{"formula": "rock salt zinc oxide", "xc": "DFT (LDA)", "calculated energy band gap [eV]": 0.89, "lab value": "ZnO (P63mc): band gap = 3.44 eV (0 K)"}
{"formula": "NiAu", "sg": "P4/nmm", "xc": "PET-OMat-S (machine-learned potential)", "ΔH_f [eV per atom]": 0.07}